DFT results

Within DFT (PBEsol), the Sr_La defect in LaScC [Pmmn] (1 in every 12 substituted) is found to have an electronic DOS in a window of about ±0.4 eV centered on the Fermi energy of 0.926 states/eV per atom.
The Si_Al defect (8-fold site) in HfNi₄Al₃ [R3̄m] (1 in every 12 substituted) was studied in DFT (r2SCAN), where its electronic DOS in a window of about ±0.4 eV centered on the Fermi energy equals 0.521 states/eV per atom.
Pb substituting for Bi in BaPd4Bi2 [P42/mnm] (1 in 8) was studied in DFT (r2SCAN), where its electronic DOS in a window of about ±0.4 eV centered on the Fermi energy equals 0.531 states/eV per atom.
Within DFT (LDA), Sb substituting for Ge in Cu2HgGeSe3Te [Cm] (1 in 4) is found to have an electronic DOS in a window of about ±0.4 eV centered on the Fermi energy of 0.201 states/eV per atom.
The V_Mo× defect (site 6 of 7) in WMo₇N₄ [Pmm2] (24-atom host supercell) was studied in OFR2, where its electronic DOS in a window of about ±0.4 eV centered on the Fermi energy equals 0.550 states/eV per atom.
La₄B₂O₅ [C2/m] was studied in DFT (PBEsol), where its electronic DOS in a window of about ±0.4 eV centered on the Fermi energy equals 0.382 states/eV per atom.
The V_As× defect (site 2 of 3) in Ta₅NbAs₃P₃ [P3m1] (36-atom host supercell) was studied in DFT (r2SCAN), where its electronic DOS in a window of about ±0.4 eV centered on the Fermi energy equals 0.259 states/eV per atom.
Within DFT (r2SCAN), the Ti_Sc defect in ScZr₃O [Pm3̄m] (1 in every 8 substituted) is found to have an electronic DOS in a window of about ±0.4 eV centered on the Fermi energy of 0.878 states/eV per atom.
Within MVS, Y₂ZnIn [Fm3̄m] is found to have an electronic DOS in a window of about ±0.4 eV centered on the Fermi energy of 0.537 states/eV per atom.
Within hybrid DFT (HSE06), Ca₃Zn [Pnma] is found to have an electronic DOS in a window of about ±0.4 eV centered on the Fermi energy of 0.796 states/eV per atom.
FeRh₂S₄ [I4₁/amd] was studied in DFT (r2SCAN), where its electronic DOS in a window of about ±0.4 eV centered on the Fermi energy equals 0.607 states/eV per atom.
The La_W defect in bcc tungsten (x_La = 3.12%) was studied in DFT (PBEsol), where its electronic DOS in a window of about ±0.4 eV centered on the Fermi energy equals 0.484 states/eV per atom.
Within r2SCAN+D3(BJ), Ag₃Cl₅F [Imm2] is found to have an electronic DOS in a window of about ±0.4 eV centered on the Fermi energy of 0.610 states/eV per atom.
Within DFT (PBEsol), the Ca_Zr defect in WC-type zirconium monotelluride (x_Ca = 5.56%) is found to have an electronic DOS in a window of about ±0.4 eV centered on the Fermi energy of 0.424 states/eV per atom.
Within r2SCAN+SOC, the In_B defect in dinickel boride [I4/mcm] (1 in every 8 substituted) is found to have an electronic DOS in a window of about ±0.4 eV centered on the Fermi energy of 0.688 states/eV per atom.
The Ba_Al× defect in BaMnAl₃ [Pm3̄m] (40-atom host supercell) was studied in DFT (LDA) (remark: doubtful), where its electronic DOS in a window of about ±0.4 eV centered on the Fermi energy equals 0.426 states/eV per atom.